DFT results

At the TASK level, an O vacancy with added F near the interface of SiO2 on Si0.75Ge0.25(001) strained to Si (d_int = 1.8 Å (in a-SiO2, from interface #1)) (remark: one site in one model; the same calculation in HSE06 missed its lab check) shows a transition level above valence band of Si0.75Ge0.25 (0/-1) of 0.63 eV. At the DFT-HSE06 level, V_Si near the interface of a pseudomorphic Si0.75Ge0.25 epilayer on Si(001) (0.7 Å into Si0.75Ge0.25 from interface no. 1, site having 1 Ge and 3 Si atoms as bonding partners) (remark: one site in one model; this method missed its lab check) shows a transition level above valence band of Si0.75Ge0.25 (0/-1) of 0.48 eV, a transition level below conduction band of Si0.75Ge0.25 (0/-1) of 0.43 eV, a transition level above valence band of Si (0/-1) of 0.74 eV, a transition level below conduction band of Si (0/-1) of 0.39 eV, a transition level above valence band of Si0.75Ge0.25 (-1/-2) of 0.69 eV and a transition level below conduction band of Si0.75Ge0.25 (-1/-2) of 0.22 eV. According to DFT-HSE06, Si dangling bond back-bonded to one Ge, one O and one Si near the interface of HfO2/SiO2 on Si0.75Ge0.25(001) pseudomorphically strained to Si (0.6 Å from interface 1 into the Si0.75Ge0.25, whose upper (001) face abuts SiO2) (remark: one site in one model; this method failed its lab check on Si and SiC) has a transition level above valence band of Si0.75Ge0.25 (+1/0) of 0.27 eV, a transition level below conduction band of Si0.75Ge0.25 (+1/0) of 0.64 eV, a transition level above valence band of amorphous SiO2 (+1/0) of 4.49 eV, a transition level below conduction band of amorphous SiO2 (+1/0) of 2.99 eV, a transition level above valence band of amorphous HfO2 (+1/0) of 3.72 eV and a transition level below conduction band of amorphous HfO2 (+1/0) of 1.83 eV.